DFT results

rhombohedral La3MgCo8 [R3m]
functional: DFT-r2SCAN
Mg atomic magnetic moment μ(Mg): -0.06 μ_B

monoclinic PtCuAl [C2/m]
functional: DFT-r2SCAN
shortest Pt–Al distance: 2.54 Å
shortest Cu–Cu bond length: 2.63 Å